DFT results

When an O atom (of a hydroxyl; neighbours Zn at 2.02 Å (which has 4 O), Ga at 2.16 Å (5 O), In at 2.32 Å (6 O); H at 0.991 Å; 0.99 Å from the defect) at interstitial H (charge +1; as a hydroxyl; nearest metals Zn at 2.4 Å, Zn at 2.5 Å, In at 2.6 Å, Ga at 2.9 Å and In at 3.0 Å) in a-InGaZnO4 model prepared by cooling at 3 K/ps (1 eV broadening, energies calibrated against the measured ZnO peak) is calculated with r2SCAN with a full core hole (remark: such values missed their lab check; a learned potential made the glass; includes a lasting rearrangement of the glass), the onset of the O K-edge absorption (where the cross-section reaches 0.25 Mb) is 533.65 eV, the centroid of the O K-edge absorption (over 528 to 548 eV) is 539.17 eV, the peak energy of the O K-edge absorption (1st of 2 peaks) is 535.6 eV and the peak energy of the O K-edge absorption (2nd of 2 peaks) is 539.2 eV.